DFT (r2SCAN) gives a Zn atom (bonded to 4 O; 1.95 Å from the defect) at an O vacancy (charge +2; the missing O was bonded to 2 In, 1 Ga and 1 Zn; nearest metals Zn at 1.9 Å, Ga at 2.0 Å, In at 2.3 Å, In at 3.1 Å and In at 3.6 Å) in reduced-density amorphous InGaZnO₄ (ρ = 5.24 g cm⁻³) (remark: such values missed their lab check; a learned potential made the glass; includes a lasting rearrangement of the glass) a quadrupole coupling C_Q of ⁶⁷Zn of 28.1 MHz and a field-gradient asymmetry η of 0.63.